Simulation summary

Compound	Space group	System	observed	Theory	Result
ordered MoSe1.75Te0.25	Pm	ε_biax = +3% in the (001) plane	-	PBE+SOC	theoretical band-gap energy 0.41 eV
ordered Sn0.25Si0.25Ge0.5	P3m1	ε_biax = -1.6% in the (0001) plane	-	DFT (LDA)	E_strained − E_unstrained 6.277 meV atom⁻¹; avg. in-plane stress (+ = tension) -2.604 GPa
body-centered cubic Mo	-	-	bulk modulus 273 GPa (bcc, 298 K)	WC	bulk modulus B 275 GPa
calcite-type GaBO3	R-3c	-	-	HSE06@PBE	theoretical smallest direct gap 5.579 eV
ordered PbS0.5Se0.5	P4/mmm	ε_biax = +2.4% in the (001) plane	-	DFT-PBE	lattice strain perpendicular to the (001) planes -0.592 %
TbMo2CrFe9	Imm2	-	-	DFT-PBE	lattice parameter along the a axis 4.741 Å; lattice parameter b 8.497 Å; c-axis length 8.559 Å
ordered SnSe0.5Te0.5	-	freestanding sheet, in-plane ε_xx = ε_yy = +3%	-	GLLB-SC	theoretical smallest direct gap 1.678 eV
tetragonal PbTiO3	-	ε_biax = -1.6% in the (001) plane	unstrained PbTiO3 (P4mm): electronic permittivity 7 (300 K); unstrained PbTiO3 (tetragonal, P4mm): refractive index 2.75 (at 589 nm)	DFT-PBEsol	wavenumber of the lowest-lying optical phonon at the Brillouin zone centre (negative if imaginary) 99.50 cm⁻¹; direction-averaged optical dielectric constant 6.791; orientationally averaged refractive index in the long-wavelength limit 2.606; refractive index difference n_e − n_o -0.099